Cd₀.₈₁₂₅Mg₀.₁₈₇₅S₀.₅Te₀.₅/Mg₀.₅Cd₀.₅Se interface, (001) orientation, at the in-plane lattice constant of ZnTe; HSE06 + SOC; ΔE_c (second layer relative to the first layer): 0.072 eV; ΔE_v (first layer relative to the second layer): 0.674 eV; calculated band gap E_g of the first layer: 1.563 eV; calculated band gap E_g of the second layer: 2.309 eV
Ga₀.₉₃₇₅In₀.₀₆₂₅Sb/InSb₀.₁₂₅As₀.₈₇₅ interface, (001) orientation, at the in-plane lattice constant of GaSb; HSE06 + SOC; ΔE_c (second layer relative to the first layer): -0.812 eV; ΔE_v (first layer relative to the second layer): 0.448 eV; calculated band gap E_g of the first layer: 0.499 eV; calculated band gap E_g of the second layer: 0.135 eV
GaSb₀.₀₆₂₅P₀.₉₃₇₅/GaAs interface, (001) orientation, at the in-plane lattice constant of GaAs; HSE06 + SOC; ΔE_c (second layer relative to the first layer): -0.073 eV; ΔE_v (first layer relative to the second layer): -0.148 eV; calculated band gap E_g of the first layer: 1.526 eV; calculated band gap E_g of the second layer: 1.304 eV
Ga₀.₅₆₂₅Al₀.₄₃₇₅N/Al₀.₈₁₂₅In₀.₁₈₇₅N interface, (0001) orientation, at the in-plane lattice constant of GaN; HSE06 + SOC; ΔE_c (second layer relative to the first layer): -0.211 eV; calculated band gap E_g of the first layer: 4.003 eV
PbGe₀.₇₅Zr₀.₂₅O₃/SrGe₀.₅Zr₀.₅O₃ interface, (001) orientation, at the in-plane lattice constant of YInO₃; a dielectric-dependent hybrid + SOC (remark: this method failed a lab check: barrier for electrons); ΔE_c (second layer relative to the first layer): 2.480 eV
Zn₀.₃₇₅Hg₀.₆₂₅S/Zn₀.₇₅Mg₀.₂₅S₀.₃₇₅Se₀.₅₆₂₅Te₀.₀₆₂₅ interface, (001) orientation, at the in-plane lattice constant of GaAs; HSE06 + SOC; ΔE_c (second layer relative to the first layer): 1.400 eV; ΔE_v (first layer relative to the second layer): -0.092 eV; calculated band gap E_g of the first layer: 1.215 eV; calculated band gap E_g of the second layer: 2.522 eV
In0.8125Al0.1875As0.625P0.375/In0.6875Al0.1875Ga0.125P on InP(001); HSE06 + SOC; ΔE_c (second layer relative to the first layer): 0.302 eV; ΔE_v (first layer relative to the second layer): 0.228 eV; calculated band gap E_g of the first layer: 1.108 eV; calculated band gap E_g of the second layer: 1.639 eV
In₀.₁₂₅Al₀.₆₂₅Ga₀.₂₅N/GaN interface, (0001) orientation, at the in-plane lattice constant of GaN; HSE06 + SOC; ΔE_c (second layer relative to the first layer): -0.333 eV; calculated band gap E_g of the first layer: 3.817 eV; calculated band gap E_g of the second layer: 3.223 eV
Al₀.₉₃₇₅In₀.₀₆₂₅N/GaN interface, (0001) orientation, at the in-plane lattice constant of GaN; HSE06 + SOC; ΔE_c (second layer relative to the first layer): -0.974 eV; calculated band gap E_g of the first layer: 4.718 eV; calculated band gap E_g of the second layer: 3.223 eV
β-In₀.₅Al₁.₅O₃/β-Ga₁.₂₅Al₀.₇₅O₃ interface, (001) orientation, at the in-plane lattice constant of β-Ga₂O₃; a dielectric-dependent hybrid + SOC; ΔE_c (second layer relative to the first layer): -0.197 eV; calculated band gap E_g of the first layer: 6.107 eV; calculated band gap E_g of the second layer: 5.714 eV
Cd₀.₆₂₅Hg₀.₃₇₅Se/Ga₀.₉₃₇₅Al₀.₀₆₂₅Sb interface, (110) orientation, at the in-plane lattice constant of GaSb; HSE06 + SOC (remark: this method failed a lab check: barrier for electrons); ΔE_c (second layer relative to the first layer): 0.994 eV
Al0.3125Ga0.6875As/ZnSe0.9375Te0.0625 on Ge(110); HSE06 + SOC (remark: this method failed a lab check: barrier for electrons); ΔE_c (second layer relative to the first layer): -0.211 eV
AlSb₀.₁₂₅As₀.₈₇₅/Ga₀.₇₅In₀.₂₅As interface, (001) orientation, at the in-plane lattice constant of GaAs; HSE06 + SOC; ΔE_c (second layer relative to the first layer): -0.297 eV; ΔE_v (first layer relative to the second layer): -0.378 eV; calculated band gap E_g of the first layer: 1.624 eV; calculated band gap E_g of the second layer: 0.950 eV
Ga0.6875In0.3125As/Al0.125In0.875P interface, (001) orientation, at the in-plane lattice constant of Ga0.6875In0.3125As; HSE06 + SOC; ΔE_c (second layer relative to the first layer): 0.392 eV; ΔE_v (first layer relative to the second layer): 0.496 eV; calculated band gap E_g of the first layer: 0.793 eV; calculated band gap E_g of the second layer: 1.681 eV
β-In0.5Al1.5O3/β-Ga1.75Al0.25O3 interface, (001) orientation, at the in-plane lattice constant of β-In0.5Al1.5O3; a dielectric-dependent hybrid + SOC; ΔE_c (second layer relative to the first layer): -0.587 eV; calculated band gap E_g of the first layer: 6.105 eV; calculated band gap E_g of the second layer: 5.227 eV
In₀.₈₁₂₅Al₀.₁₈₇₅As₀.₅P₀.₅/InP interface, (001) orientation, at the in-plane lattice constant of InP; HSE06 + SOC; ΔE_c (second layer relative to the first layer): -0.024 eV; ΔE_v (first layer relative to the second layer): 0.163 eV; calculated band gap E_g of the first layer: 1.245 eV; calculated band gap E_g of the second layer: 1.384 eV